With Boltzmann equation in the hybrid HSE06+D3, we obtain for 2H-moly disulfide (P6₃/mmc, #194) (temperature: 300) (remark: relaxed again to a volume 8% smaller than its try's) a direction-averaged lattice thermal conductivity κ_lat at 300 K from the HSE06 phonon BTE of 78.50 W m⁻¹ K⁻¹, a min. principal κL (300 K, BTE, HSE06) of 7.86 W m⁻¹ K⁻¹, a κL anisotropy (max/min) at 300 K from the HSE06 phonon BTE of 14.48, a mean frequency-normalised phonon linewidth at 300 K from HSE06 Boltzmann transport of 0.15 % and a HSE06 BTE fraction of phonon thermal conductivity arising from intermode tunneling at 300 K of 0.09 %. In experiments on it, the thermal conductivity is 50 W/(m K) (multilayer, approximate).
Calculations on KTiTaO5 (Pnma) with HSE06 hybrid DFT yield a ΔHf of -2.92 eV per atom.
With r2SCAN+rVV10, we obtain for Al₄As₂S₃ (Cc, #9) a theoretical band-gap energy of 2.85 eV.
Calculations on L21 Ru₂MnGe(1 1 0) with r2SCAN meta-GGA yield a surface energy σ of 2.13 J/m^2.